Compound	Symmetry	Case	observed	Functional	Remark	Result
hcp erbium	-	-	ordered moment = 9 μB (hcp, for Er, neutron diffraction)	HISS	-	density of states within about 0.2 eV of the Fermi level 0.663 states/eV per atom; spin polarisation near the Fermi level -9.89 %; largest spin moment on one atom 2.102 μB
Pt₃Cu intermetallic	P4/mmm, No. 123	(110) face, t_film = 3.9 Å	-	r2SCAN+SOC	doubtful	density of states within about 0.2 eV of the Fermi level 1.376 states/eV per atom
2H-niobium ditelluride	-	free-standing 2D crystal, layer count 2	-	rVV10	-	density of states within about 0.2 eV of the Fermi level 1.050 states/eV per atom
InBi	P-6m2	(11-20) surface, 15.4 Å film	-	DFT (r2SCAN)	-	density of states within about 0.2 eV of the Fermi level 0.411 states/eV per atom
TaMnPt2	I4/mmm	(100) surface, 3.9 Å film	-	HSE03	doubtful	density of states within about 0.2 eV of the Fermi level 0.412 states/eV per atom
lanthanum copper zinc silicide La₂CuZnSi₂	P6̄m2, No. 187	-	-	r2SCAN+SOC	-	density of states within about 0.2 eV of the Fermi level 0.741 states/eV per atom
AuBi intermetallic	-	(110)-oriented slab, thickness ≈ 10 Å	-	HISS+SOC	-	density of states within about 0.2 eV of the Fermi level 0.447 states/eV per atom
Sr₃Au₄Al₂ intermetallic	C2/m, No. 12	(010) face, t_film = 4.6 Å	-	HISS	-	density of states within about 0.2 eV of the Fermi level 0.485 states/eV per atom